## BaLa2O2 in I4/mmm, (101) surface plane, 12.2 Å film
r2SCAN meta-GGA results
mean nearest-neighbour distance: 2.678 angstrom
slab thickness d between the centres of the outermost atoms: 10.50 angstrom
shortest interatomic distance d_min: 2.276 angstrom

## Ti5Co4Cu in P4/mmm, (110) surface plane, 6.2 Å film
r2SCAN meta-GGA results
remark: doubtful
mean nearest-neighbour distance: 2.494 angstrom
slab thickness d between the centres of the outermost atoms: 4.352 angstrom
shortest interatomic distance d_min: 2.384 angstrom

## yttrium oxide (Y2O3), film with its surfaces parallel to the (001) planes, about 13 Å thick, with Gd for the outermost Y
DFT (PBEsol) results
mean nearest-neighbour distance: 2.211 angstrom
vertical height h between the lowest and highest atoms: 11.34 angstrom
distance from a substituent to the closest unsubstituted atom of the slab: 2.108 angstrom

## TiWO3 in C2/m, (001) surface plane, 13.3 Å film
r2SCAN meta-GGA results
mean nearest-neighbour distance: 1.987 angstrom
slab thickness d between the centres of the outermost atoms: 11.13 angstrom
shortest interatomic distance d_min: 1.884 angstrom

## Hf2PtSe4Te2 in Cm, free-standing 2D crystal, 2 layers
HSE06+D3 results
mean nearest-neighbour distance: 2.606 angstrom
vertical height h between the lowest and highest atoms: 9.931 angstrom
average spacing between adjacent layers: 6.461 angstrom

## Mg2HfZn3, (101) film, about 12 Å thick ({310} on the underlying cubic axes), with Li for the outermost Mg
DFT (PBEsol) results
mean nearest-neighbour distance: 2.761 angstrom
vertical height h between the lowest and highest atoms: 11.32 angstrom
distance from a substituent to the closest unsubstituted atom of the slab: 2.654 angstrom

## 4Ha-tantalum diselenide, free-standing 2D crystal, 3 layers
r2SCAN+D3(BJ) results
mean nearest-neighbour distance: 2.592 angstrom
vertical height h between the lowest and highest atoms: 16.15 angstrom
average spacing between adjacent layers: 6.413 angstrom

## TaCrN in P31m, (10-10) surface, 17.5 Å film
r2SCAN meta-GGA results
mean nearest-neighbour distance: 1.981 angstrom
slab thickness d between the centres of the outermost atoms: 16.21 angstrom
shortest interatomic distance d_min: 1.852 angstrom